Calculated properties

Formula  System  Functional  Remark  Quadrupole interaction constant C_Q of the ⁷¹Ga nucleus [MHz]
amorphous InGaZnO4  Ga atom (bonded to 5 O; 3.15 Å from the defect) at an O vacancy (charge +2; the missing O was bonded to 2 Ga and 1 Zn; nearest metals Zn at 1.6 Å, Ga at 2.3 Å, Ga at 2.3 Å, Ga at 2.6 Å and Ga at 3.2 Å)  HSE06 on r²SCAN geometries  such values missed their lab check; a learned potential made the glass  -18.0